Ga6PAs4Sb (space group Pmm2), Te substituting for As (site 3 of 4), 1 in 8 | PBEsol+D3(BJ) (remark: doubtful: it includes the strain energy of another functional's geometry) | energy of substitution: 1.0 eV
Sc$_{5}$AgSe$_{8}$ (space group F$\bar{4}$3m) | N12 | m$_{e}$*: 0.62 m0
Sr$_{2}$Au$_{4}$Ga$_{3}$Al (space group P$\bar{4}$m2) | r2SCAN meta-GGA | a-axis length: 4.487 Å | unit cell dimension c: 10.58 Å
HfAs (space group Cmcm) | PET-MAD-S 1.6 (machine-learned potential) | enthalpy of formation: -1.0 eV per atom